Simulation summary

formula	space group	system	functional	remark	vacancy–solute binding energy, positive for attraction [eV]
Ta2AlC	P63/mmc	Bi migration by the vacancy mechanism, on Al's site, paired with a vacancy of Al	PBEsol on r2SCAN geometries	not checked against measurements; may not be converged with the cell's size	0.53
rhodium aluminide	Pm-3m	vacancy-mediated migration of potassium, substituting for Rh, as a complex with a vacant Rh site	r²SCAN	not checked against measurements; may not be converged with the cell's size	0.23
RuTi	Pm-3m	vacancy-mediated migration of manganese, substituting for Ti, as a complex with a vacant Ti site	RPBE on r2SCAN geometries	not checked against measurements; may not be converged with the cell's size	-0.21
molybdenum phosphide	P-6m2	vacancy-mediated migration of iridium, substituting for Mo, as a complex with a vacant Mo site	r²SCAN	not checked against measurements; a structure wasn't relaxed in its final electronic state	0.32